## Fe1 Ga1 In1 O4 (R3m)
SevenNet-l3i5 (machine-learned potential) results
remark: not the ground state
C44: 35.56 GPa
Poisson's ratio (Hill): 0.368
polycrystalline P-wave velocity: 5.608 km s⁻¹
polycrystalline shear wave velocity: 2.560 km s⁻¹
Debye temperature (elastic): 371.5 K

## Cd1 Te2 Zn1 (P3m1)
Stillinger-Weber (force field) results
C44: 16.62 GPa
Poisson's ratio (Hill): 0.315
polycrystalline P-wave velocity: 3.614 km s⁻¹
polycrystalline shear wave velocity: 1.877 km s⁻¹
Debye temperature (elastic): 199.0 K

## Au2AgSn3 (P-3m1)
MACE-MPA-0 (machine-learned potential) results
C44: 16.60 GPa

## C1 Li6 Se1 (P-6m2)
PET-OMat-S (machine-learned potential) results
C44: 13.81 GPa
Poisson's ratio (Hill): 0.285
polycrystalline P-wave velocity: 5.385 km s⁻¹
polycrystalline shear wave velocity: 2.952 km s⁻¹
Debye temperature (elastic): 412.8 K

## Al3BP3Sb (P3m1)
PET-OMat-S (machine-learned potential) results
C44: 31.93 GPa
Poisson's ratio (Hill): 0.300
empirical Vickers hardness estimate: 5.262 GPa
polycrystalline P-wave velocity: 6.241 km s⁻¹
polycrystalline shear wave velocity: 3.333 km s⁻¹
Debye temperature (elastic): 406.5 K

## Co12 Nb3 Ta1 (P4/mmm)
PET-OMat-S (machine-learned potential) results
C44: 152.3 GPa

## Al2 S1 Se1 (R3m)
MACE-MPA-0+D3(BJ) (machine-learned potential) results
C44: 12.96 GPa

## Cu2 Ge1 Hf1 O4 (P-3m1)
MACE-MPA-0 (machine-learned potential) results
C44: 13.51 GPa